Task: estimate the DFT (r2SCAN) result for BaSnCuSe3 in P21/m (-1% biaxial strain in the (010) plane).
Answer: distance from selenium to the furthest atom in its first coordination sphere 2.897 Å and perpendicular strain ε⊥ along the (010) normal 0.676 %